[r²SCAN] calcium metagermanate (R3̄): density = 4.610 g/cm^3, mean distance to the closest neighbouring atom = 1.961 Å, length of lattice vector a = 5.146 Å, unit cell dimension c = 15.14 Å, mean Ge-site bond distance (CN = 6) = 1.921 Å [experiment: CaGeO3 (perovskite, Pnma): density = 5.17 g/cm³]
[r²SCAN] PtNiMnSc (F4̄3m): density = 9.578 g/cm^3, mean distance to the closest neighbouring atom = 2.710 Å, length of lattice vector a = 6.260 Å, mean Ni-site bond distance (CN = 8) = 2.710 Å
[r²SCAN] Ga₅NP₄ (R3m): density = 4.382 g/cm^3, mean distance to the closest neighbouring atom = 2.234 Å, length of lattice vector a = 3.739 Å, unit cell dimension c = 45.70 Å, mean first-shell distance at the Ga site = 2.285 Å
[HSE] SnPbGe2Si8 (P1): density = 4.212 g/cm^3, mean distance to the closest neighbouring atom = 2.399 Å, length of lattice vector a = 6.937 Å, b = 6.949 Å, unit cell dimension c = 6.966 Å, mean Sn–neighbor distance (4 nearest neighbors) = 2.591 Å
[r²SCAN] silicon carbide (Cm), external pressure of 3 GPa: density = 3.209 g/cm^3, mean distance to the closest neighbouring atom = 1.741 Å, mean C-site bond distance (CN = 4) = 1.760 Å [experiment: SiC (α (hexagonal), P63mc) at ambient pressure: density = 3.21 g/cm³]
[r²SCAN] BeGeP₂ (I4̄2d): density = 3.414 g/cm^3, mean distance to the closest neighbouring atom = 2.212 Å, length of lattice vector a = 5.184 Å, unit cell dimension c = 10.40 Å, mean Be-site bond distance (CN = 4) = 2.174 Å
[r²SCAN] SnNiRuSc (F4̄3m): density = 8.550 g/cm^3, mean distance to the closest neighbouring atom = 2.732 Å, length of lattice vector a = 6.310 Å, mean Ru-site bond distance (CN = 8) = 2.732 Å
[r²SCAN] Mn₃Ir₃CrV (P6̄m2) (remark: doubtful: two programs disagree under PBEsol): density = 14.12 g/cm^3
[r²SCAN] In4BP2As3 (R3m): density = 5.120 g/cm^3, mean distance to the closest neighbouring atom = 2.433 Å, length of lattice vector a = 4.098 Å, unit cell dimension c = 50.63 Å, mean B-site bond distance (CN = 4) = 2.347 Å
[GGA-PBEsol] Cs (R-3m): density = 2.022 g/cm^3, mean distance to the closest neighbouring atom = 5.331 Å, length of lattice vector a = 5.397 Å, unit cell dimension c = 12.98 Å, mean Cs-site bond distance (CN = 12) = 5.364 Å [experiment: Cs (bcc, Im-3m): density = 1.87 g/cm³ (298 K)]
[r2SCAN+rVV10] InGeTe (R3̄m): density = 5.606 g/cm^3, mean distance to the closest neighbouring atom = 2.657 Å, length of lattice vector a = 4.190 Å, unit cell dimension c = 36.82 Å, mean Ge-site bond distance (CN = 4) = 2.558 Å
[r²SCAN] MnPd₂Hf (I4/mmm): density = 11.44 g/cm^3, mean distance to the closest neighbouring atom = 2.812 Å, length of lattice vector a = 4.105 Å, unit cell dimension c = 7.687 Å, mean Mn-site bond distance (CN = 12) = 2.842 Å